First-principles data

r2SCAN on HSE06 geometries run on h-BN in P63/mmc, Si on B's site next to a vacancy of N, at the measured lattice, charge +1, spin 1/2, about C2 symmetry, nucleus: N with 3 B at 1.42 to 1.47 Å, 1.42 Å from the atom with the most spin, mean of 2 alike finished: quadrupole coupling eQVzz/h of ¹⁴N = -0.51 MHz, net spin on the atom (in its Voronoi cell) = 0.005 electrons
r2SCAN on HSE06 geometries run on wurtzite AlN in P6₃mc, Al-site W (WAl), charge +1, spin 1, about C3v symmetry, nucleus: N with 4 Al at 1.86 to 1.90 Å, 4.23 Å from the atom with the most spin, mean of 6 alike finished: quadrupole coupling eQVzz/h of ¹⁴N = -0.10 MHz, net spin on the atom (in its Voronoi cell) = 0.002 electrons